First-principles data

Crystal, Symmetry, Theory, Remark, Result
InGa5As6, "P3m1, trigonal", MACE-MPA-0+D3(BJ) (machine-learned potential), -, c44 26.50 GPa; ν_VRH 0.302; empirical-model Hv 4.681 GPa; longitudinal sound velocity vl (polycrystalline) 4.535 km s⁻¹; isotropic aggregate VS 2.416 km s⁻¹; Debye temperature from elastic constants 279.4 K
Nb10FeRe, "I4/mmm, tetragonal", MACE-MPA-0 (machine-learned potential), -, c44 20.26 GPa; ν_VRH 0.413; longitudinal sound velocity vl (polycrystalline) 5.201 km s⁻¹; isotropic aggregate VS 1.999 km s⁻¹; Debye temperature from elastic constants 260.7 K
Au8Sn, "I4/mmm, tetragonal", PET-OMat-S (machine-learned potential), -, c44 4.83 GPa; ν_VRH 0.474; longitudinal sound velocity vl (polycrystalline) 2.719 km s⁻¹; isotropic aggregate VS 0.606 km s⁻¹; Debye temperature from elastic constants 77.87 K
Zr6CN5, "R32, rhombohedral", PET-OMat-S (machine-learned potential), -, c44 46.89 GPa; ν_VRH 0.313; longitudinal sound velocity vl (polycrystalline) 6.860 km s⁻¹; isotropic aggregate VS 3.578 km s⁻¹; Debye temperature from elastic constants 512.2 K
LaPdP, I41md, PET-OMat-S (machine-learned potential), -, c44 33.15 GPa; ν_VRH 0.342; longitudinal sound velocity vl (polycrystalline) 4.526 km s⁻¹; isotropic aggregate VS 2.221 km s⁻¹; Debye temperature from elastic constants 267.6 K
Sc2Hf3N4, "P-3m1, trigonal", PET-OMAD-S (machine-learned potential), -, c44 110.4 GPa; ν_VRH 0.239; longitudinal sound velocity vl (polycrystalline) 5.975 km s⁻¹; isotropic aggregate VS 3.501 km s⁻¹; Debye temperature from elastic constants 497.9 K
Au3VTe4, P-43m, rev-vdW-DF2, -, c44 14.32 GPa; ν_VRH 0.289; longitudinal sound velocity vl (polycrystalline) 2.391 km s⁻¹; isotropic aggregate VS 1.302 km s⁻¹; Debye temperature from elastic constants 138.2 K
CdAl4P4Se, R3m, PET-OMAD-S (machine-learned potential), -, c44 32.93 GPa; ν_VRH 0.289; longitudinal sound velocity vl (polycrystalline) 6.229 km s⁻¹; isotropic aggregate VS 3.392 km s⁻¹; Debye temperature from elastic constants 404.1 K
BaTl2Te4, "P4/nbm, tetragonal", PET-OMAD-S (machine-learned potential), -, c44 10.24 GPa; ν_VRH 0.251; longitudinal sound velocity vl (polycrystalline) 2.247 km s⁻¹; isotropic aggregate VS 1.296 km s⁻¹; Debye temperature from elastic constants 129.0 K
Hg4SSeTe2, "P-42m, tetragonal", Stillinger-Weber (force field), -, c44 20.92 GPa; maximum phonon frequency at Γ (simulation cell) 322.7 1/cm; ν_VRH 0.348; longitudinal sound velocity vl (polycrystalline) 2.963 km s⁻¹; isotropic aggregate VS 1.430 km s⁻¹; Debye temperature from elastic constants 154.1 K
Sc2LaSi6, "P6/mmm, hexagonal", DFT-PBEsol, -, c44 51.67 GPa; ν_VRH 0.352; longitudinal sound velocity vl (polycrystalline) 5.662 km s⁻¹; isotropic aggregate VS 2.705 km s⁻¹; Debye temperature from elastic constants 345.7 K
Ir2Ni2GeSi, "P4mm, tetragonal", MACE-MPA-0 (machine-learned potential), -, c44 32.57 GPa; ν_VRH 0.395; longitudinal sound velocity vl (polycrystalline) 4.716 km s⁻¹; isotropic aggregate VS 1.965 km s⁻¹; Debye temperature from elastic constants 282.8 K
In7NAs6, "R3, rhombohedral", PET-OMat-S (machine-learned potential), -, c44 22.81 GPa; ν_VRH 0.289; empirical-model Hv 3.937 GPa; longitudinal sound velocity vl (polycrystalline) 3.985 km s⁻¹; isotropic aggregate VS 2.171 km s⁻¹; Debye temperature from elastic constants 239.8 K
KMg2Cd2As3, "R-3m, rhombohedral", PET-OMat-S (machine-learned potential), -, c44 16.90 GPa; ν_VRH 0.241; longitudinal sound velocity vl (polycrystalline) 3.811 km s⁻¹; isotropic aggregate VS 2.227 km s⁻¹; Debye temperature from elastic constants 246.8 K
LaAgCuIn3, P-6m2, PET-MAD-S 1.6 (machine-learned potential), -, c44 33.28 GPa; ν_VRH 0.328; longitudinal sound velocity vl (polycrystalline) 3.962 km s⁻¹; isotropic aggregate VS 2.006 km s⁻¹; Debye temperature from elastic constants 237.9 K
ZnIn2SnN4, "I-4, tetragonal", DFT-PBEsol, -, c44 88.60 GPa; ν_VRH 0.319; longitudinal sound velocity vl (polycrystalline) 5.705 km s⁻¹; isotropic aggregate VS 2.941 km s⁻¹; Debye temperature from elastic constants 403.3 K
HfTiMoPt, "P4mm, tetragonal", PET-OMat-S (machine-learned potential), -, c44 47.84 GPa; ν_VRH 0.355; longitudinal sound velocity vl (polycrystalline) 4.419 km s⁻¹; isotropic aggregate VS 2.095 km s⁻¹; Debye temperature from elastic constants 272.8 K
SrCaS2O8, "R-3, rhombohedral", SevenNet-0 (machine-learned potential), -, c44 31.71 GPa; ν_VRH 0.308; longitudinal sound velocity vl (polycrystalline) 5.008 km s⁻¹; isotropic aggregate VS 2.640 km s⁻¹; Debye temperature from elastic constants 370.1 K
HfTiNi6, "P-6m2, hexagonal", DFT-PBEsol, -, c44 71.32 GPa; ν_VRH 0.309; longitudinal sound velocity vl (polycrystalline) 5.711 km s⁻¹; isotropic aggregate VS 3.002 km s⁻¹; Debye temperature from elastic constants 438.0 K
BeZnGeSiAs4, I-4, SevenNet-0 (machine-learned potential), -, c44 25.51 GPa; ν_VRH 0.351; longitudinal sound velocity vl (polycrystalline) 4.440 km s⁻¹; isotropic aggregate VS 2.126 km s⁻¹; Debye temperature from elastic constants 256.9 K
Cd3ZnSeTe3, R3m, SevenNet-0 (machine-learned potential), -, c44 9.70 GPa; ν_VRH 0.372; longitudinal sound velocity vl (polycrystalline) 2.982 km s⁻¹; isotropic aggregate VS 1.346 km s⁻¹; Debye temperature from elastic constants 141.0 K
YZr2N3, P-3m1, PET-OMat-S (machine-learned potential), -, c44 154.5 GPa; ν_VRH 0.221; longitudinal sound velocity vl (polycrystalline) 7.601 km s⁻¹; isotropic aggregate VS 4.547 km s⁻¹; Debye temperature from elastic constants 639.8 K
Al2CF2, "P-3m1, trigonal", DFT (LDA), doubtful: the cell is unstable against strain in DFT, c44 20.89 GPa; ν_VRH 0.355; longitudinal sound velocity vl (polycrystalline) 5.773 km s⁻¹; isotropic aggregate VS 2.740 km s⁻¹; Debye temperature from elastic constants 424.6 K
Hg2SnSiSb4, "I-4, tetragonal", SevenNet-0 (machine-learned potential), -, c44 9.65 GPa; ν_VRH 0.409; longitudinal sound velocity vl (polycrystalline) 2.797 km s⁻¹; isotropic aggregate VS 1.098 km s⁻¹; Debye temperature from elastic constants 114.2 K
Cd2HgZn2Se5, "R3m, rhombohedral", PET-OMAD-S+D3(BJ) (machine-learned potential), -, c44 15.22 GPa; ν_VRH 0.364; longitudinal sound velocity vl (polycrystalline) 3.622 km s⁻¹; isotropic aggregate VS 1.674 km s⁻¹; Debye temperature from elastic constants 191.9 K
TiIrRhGa, "I-4m2, tetragonal", PET-OMAD-S (machine-learned potential), -, c44 109.2 GPa; ν_VRH 0.309; longitudinal sound velocity vl (polycrystalline) 5.277 km s⁻¹; isotropic aggregate VS 2.773 km s⁻¹; Debye temperature from elastic constants 383.4 K
Cd5SSe2Te2, "R3m, rhombohedral", Stillinger-Weber (force field), -, c44 24.73 GPa; ν_VRH 0.274; longitudinal sound velocity vl (polycrystalline) 3.833 km s⁻¹; isotropic aggregate VS 2.140 km s⁻¹; Debye temperature from elastic constants 229.7 K
Zn4CuSi, "P4/mmm, tetragonal", PET-OMat-S (machine-learned potential), -, c44 16.84 GPa; ν_VRH 0.405; longitudinal sound velocity vl (polycrystalline) 3.852 km s⁻¹; isotropic aggregate VS 1.538 km s⁻¹; Debye temperature from elastic constants 203.6 K
RhIr2Al4, "R-3m, rhombohedral", SevenNet-l3i5 (machine-learned potential), -, c44 34.13 GPa; ν_VRH 0.377; longitudinal sound velocity vl (polycrystalline) 5.021 km s⁻¹; isotropic aggregate VS 2.234 km s⁻¹; Debye temperature from elastic constants 303.4 K
SrPtAl2, "R-3m, rhombohedral", PET-OMat-S (machine-learned potential), -, c44 17.83 GPa; ν_VRH 0.273; longitudinal sound velocity vl (polycrystalline) 4.100 km s⁻¹; isotropic aggregate VS 2.291 km s⁻¹; Debye temperature from elastic constants 265.9 K
PtAl4, I4/mmm, PET-OMAD-S (machine-learned potential), -, c44 40.27 GPa; ν_VRH 0.320; longitudinal sound velocity vl (polycrystalline) 4.887 km s⁻¹; isotropic aggregate VS 2.515 km s⁻¹; Debye temperature from elastic constants 336.9 K
Sr2Ga3Al5, "P-4m2, tetragonal", PET-MAD-S 1.6 (machine-learned potential), -, c44 34.48 GPa; ν_VRH 0.260; longitudinal sound velocity vl (polycrystalline) 4.880 km s⁻¹; isotropic aggregate VS 2.781 km s⁻¹; Debye temperature from elastic constants 330.8 K